Calculated properties

Crystal; Space group; System; Theory; Remark; Result
gas-phase reaction Sc(MeCp)3 + HF → Sc(MeCp)2F + MeCpH; -; -; ωB97M(2)//PBE0-D3(BJ); not checked against measurements; reaction enthalpy ΔHr at T = 298 K -102.0 kJ mol⁻¹
WSSe/WSSe bilayer (AbA BcB, bottom layer S-W-Se, top layer Se-W-S, both read upward); -; sites lettered from the bottom, anions in capitals, in an applied vertical field D/ε0, positive upward, atoms held fixed, steps are vacuum above minus below, without the applied field's own drop; LDA; not checked against measurements; "electrostatic potential step Δφ at -2 V/nm -2202.2 mV; electrostatic potential step Δφ at -1 V/nm -1125.6 mV; electrostatic potential step Δφ at -0.4 V/nm -479.8 mV; electrostatic potential step Δφ at 0 V/nm -49.0 mV; electrostatic potential step Δφ at 0.4 V/nm 381.6 mV; electrostatic potential step Δφ at 1 V/nm 1027.3 mV"
elementary step MoO(OH)Cl2* + H* → MoOCl2* + H2O* on Mo(111); -; -; rev-vdW-DF2; "the saddle is only one stage's, and another may be higher; DFT didn't follow the whole path"; "length of the breaking Mo-O bond in the transition state 2.16 Å; O–H distance in the transition state, forming bond 1.39 Å; TS imaginary mode frequency with a frozen slab (absolute value) 1235 cm-1; Bader charge on the adsorbate in the transition state (net) -1.73 e; ZPVE correction to the forward barrier height -0.07 eV"
AlN(10-10) surface passivated with one fluorine atom on every top-layer aluminum and one hydrogen atom on every top-layer nitrogen; -; etch step *AlF + *N + HF(g) + H2O(g) → *AlF-F + *N-H + H2O(g) (HF splitting its H-F bond over AlF and N, with H2O as the proton's relay), 0.93 nm² cell; r²SCAN+rVV10; -; Δμ⊥ per cell (outward positive, post-step minus pre-step surface, any gas product gone) -0.08 e Å
rhodium; Fm-3m; in uniaxial strain normal to (100), lateral lattice held; RPBE; -; "tensile Cauchy stress σ at a strain of 1.2% 4.46 GPa; tensile Cauchy stress σ at a strain of 3% 10.5 GPa; tensile Cauchy stress σ at a strain of 6% 18.9 GPa; tensile Cauchy stress σ at a strain of 9% 25.4 GPa"
Si(100)-(2×1) bearing one H and one OH per dimer, with the OH groups lined up along one side of the row; -; etch step (*Si)2(*SiH)Si(OH) + H2O(g) → (*Si)2Si(OH)2 + *SiH2 (H2O breaking the Si-Si dimer bond), 1.18 nm² cell; transition-state theory on ωB97M-V//r²SCAN+rVV10 with a CCSD(T) cluster correction; r2SCAN+rVV10 missed its lab check on barriers; "log10 r (r in s⁻¹ per free site) from the gas phase at 1 Torr, 25 °C -16.1; log10 r (r in s⁻¹ per free site) from the gas phase at 1 Torr, 250 °C -8.5; log10 r (r in s⁻¹ per free site) from the gas phase at 1 Torr, 600 °C -4.4; log10 of the first-order rate constant in s⁻¹ for reaction of the adsorbed reactant at 25 °C -14.5; log10 of the first-order rate constant in s⁻¹ for reaction of the adsorbed reactant at 250 °C -3.2; log10 of the first-order rate constant in s⁻¹ for reaction of the adsorbed reactant at 600 °C 2.8"
amorphous phase of In-Ga-Zn-O with 3:1:2 cation stoichiometry; -; "O atom (bonded to 1 In, 1 Ga and 1 Zn; 2.04 Å from the defect) at interstitial H (charge +1; as a hydroxyl; nearest metals In at 2.6 Å, In at 2.7 Å, In at 2.8 Å, Ga at 2.8 Å and In at 2.9 Å)"; r²SCAN; "such values missed their lab check; a learned potential made the glass"; "¹⁷O QCC (C_Q) -4.97 MHz; asymmetry parameter η of the electric field gradient tensor 0.65"
gas-phase reaction WF6 + Si(NH2)(OSiH3)3 → W(NHSi(OSiH3)3)F5 + HF; -; "second reactant: a molecular model of an amino group on oxide; surface modeled: silicon oxynitride"; ωB97X-D3(BJ); -; "length of the first reactant's tungsten–fluorine bond undergoing reaction 1.84 Å; W-F Mayer BO (reacting bond, reactant 1) 1.09; first reactant's Hirshfeld charge on tungsten 0.99 e; separation between the H and N atoms of the second reactant's reacting bond 1.01 Å; Mayer bond order of the reacting H-N bond in the second reactant 0.93"
isolated neutral Cl–Ta diatomic system; -; lowest electronic state found, classical scattering by the repulsive part of the potential, by centre-of-mass energy; scalar-relativistic CCSD(T); "not checked against measurements; less sure, as one determinant describes the pair poorly"; "diffusion cross section at 100 eV 4.15 Å²; diffusion cross section at 300 eV 2.55 Å²; diffusion cross section at 1000 eV 1.35 Å²; diffusion cross section at 3000 eV 0.698 Å²"
amorphous phase of In-Ga-Zn-O with 1:1:4 cation stoichiometry; -; "O atom (bonded to 1 In and 4 Zn; to 1 In and 3 Zn without the defect; 3.88 Å from the defect) at interstitial H (charge -1; as a hydroxyl; nearest metals Zn at 2.2 Å, Zn at 2.3 Å, In at 2.5 Å, Zn at 2.7 Å and Zn at 2.9 Å)"; LAK on r²SCAN geometries; "such values missed their lab check; a learned potential made the glass; metals trap two of the electrons, and in HSE06 such forms are almost never as stable as charge +1; includes a lasting rearrangement of the glass"; ¹⁷O QCC (C_Q) 2.18 MHz
amorphous InGaZnO4; -; "In atom (bonded to 5 O; to 6 O without the defect; 2.54 Å from the defect) at an O vacancy holding one H (charge +1; as H on metal; the missing O was bonded to 3 In and 1 Zn; nearest metals Zn at 1.8 Å, In at 2.2 Å, In at 2.3 Å, In at 2.5 Å and Zn at 3.0 Å)"; LAK on r²SCAN geometries; "such values missed their lab check, which had only other elements; a learned potential made the glass"; ¹¹⁵In NMR quadrupolar coupling parameter C_Q 189 MHz
monoclinic gallium oxide; -; V_O, charge 0, on the O site with 3 Ga at 1.84 to 1.94 Å, atom: O with 3 Ga at 1.84 to 1.96 Å, 2.8 Å from the defect; PBEsol ΔSCF on r²SCAN geometries; such values missed their lab check; "ΔEB(O 1s) relative to the same site in the perfect lattice 0.16 eV; O 1s core-level binding energy shift relative to the average over O sites in the perfect crystal -0.06 eV"
HZO; P-1; Fe_i, an ordered alloy, with the pure elements as reservoirs; rev-vdW-DF2 with HSE06 band edges; "a lower state may be missing; not checked against measurements"; "formation energy ΔEf with the Fermi level at the center of the bandgap 2.08 eV; lowest-formation-energy charge state at midgap 2 e"
ruthenium; P6_3/mmc; free-standing (10-10) slab, 1.41 nm thick,, 12 atomic layers, both faces Ru-terminated and cut 0.78 Å above the next layer, 300 K, current along [1-210], by projection on atomic spheres; r²SCAN; "magnetic here, unlike the bulk, perhaps spuriously; functionals differ widely on its moments"; "layer-resolved ballistic conductance fraction (layer 7 from the top) 8.0 %; layer-resolved ballistic conductance fraction (layer 8 from the top) 7.1 %; layer-resolved ballistic conductance fraction (layer 9 from the top) 6.9 %; layer-resolved ballistic conductance fraction (layer 10 from the top) 8.1 %; layer-resolved ballistic conductance fraction (layer 11 from the top) 9.7 %; layer-resolved ballistic conductance fraction (layer 12 from the top) 10.1 %"
Cr-for-B substitution in a suspended h-BN monolayer; -; -; r²SCAN+rVV10; "depends on the cell's size; a lower bound, as the guest's own compounds aren't counted; not checked against measurements"; "E_f (q = 0, B-rich, μ_Cr = μ(bcc Cr)) 4.63 eV; E_f (q = 0, N-rich, μ_Cr = μ(bcc Cr)) 1.94 eV"
otherwise H-covered Ge(111); -; reaction CH3* + H* → CH4(g) (recombinative desorption) at two neighbouring top atoms (Ge-CH3 and Ge-H), 1.25 nm² cell; RPBE//r²SCAN+rVV10; not checked against measurements; "overall reaction energy, products separated 0.57 eV; reaction energy, final state = products on the surface before desorption 0.65 eV; desorption energy of the gaseous product -0.08 eV"
aqueous cleavage of the Ge-O bond of Ge(GeH3)3-OGeH3 (a cluster model of germanium's native oxide) by water; -; 3 further explicit waters, in pure water, direct path with no adduct; ωB97M-V/SMD//B3LYP-D4; this method missed its lab check; "largest free energy barrier at 25 °C measured from the reactants or any preceding minimum 100.4 kJ mol⁻¹; common logarithm of the transition-state theory (TST) rate per bond per second in pure water at 25 °C -4.8"
amorphous In-Ga-Zn oxide (In:Ga:Zn = 2:2:1); -; "O atom (bonded to 1 In, 1 Ga and 2 Zn; 3.87 Å from the defect) at interstitial H (charge +1; as a hydroxyl; nearest metals Ga at 2.5 Å, Ga at 2.5 Å, In at 2.6 Å, Ga at 2.7 Å and In at 3.1 Å)"; r²SCAN; "such values missed their lab check; a learned potential made the glass"; "¹⁷O QCC (C_Q) 1.91 MHz; asymmetry parameter η of the electric field gradient tensor 0.79"
W5Si3-type pentavanadium trisilicide; -; r2SCAN structure; PBEsol + Boltzmann transport with a constant mean free path; "the same calculation in r2SCAN missed its lab check; the mean Hall coefficient's sign depends on the scattering that is assumed"; "ordinary RH at 295 K (H ∥ a, low-field limit, negative if electron-like) -0.211 ×10⁻¹⁰ m³/C; ordinary Hall resistivity per unit field ρH/B at 295 K for weak B along c (negative for electron-like conduction) 4.41 ×10⁻¹⁰ m³/C; orientationally averaged weak-field ordinary Hall coefficient at 295 K 1.33 ×10⁻¹⁰ m³/C"
a Ge dangling bond (backed by two Ge and one Si) near the interface of SiO2 on relaxed Si0.25Ge0.75(001); -; 0.5 Å into the Si0.25Ge0.75 from interface 2, total charge 0, reaction: Ge• + H2 → Ge-H + H; RPBE; "one path at one site in one model; the released atom ends up bonded, not free; the same calculation in HSE06 missed its lab check"; reverse reaction barrier 0.76 eV
gas-phase ion-pair formation e⁻ + AlMe(OAc) → AlMe⁺ + OAc⁻ + e⁻; -; -; B2GP-PLYP-D3(BJ)//ωB97X-D3(BJ); not checked against measurements; thermochemical threshold at 0 K 8.70 eV
3C-silicon carbide; F-43m; Br_C, charge +3; r²SCAN; -; onsite force constant Φii of the bromine atom along any direction 15.0 eV/Å²
titanium disilicide; Fddd; Zn diffusing by the vacancy mechanism, on Si's site, paired with a vacancy of Si, axes a < b < c; PBEsol on r²SCAN geometries; not checked against measurements; solute–vacancy binding energy (positive = attractive) 0.19 eV
HfO2(001) (monoclinic, clean surface); -; ordered monolayer of the amine C8H19N (R-NH2 → RNH2*, R = octyl), 3.79 molecules per nm², 1 per cell; r²SCAN+rVV10 on rev-vdW-DF2 geometries; not checked against measurements; average reaction energy per adsorbate (uncoated surface and gas as reference, negative = favourable) -2.32 eV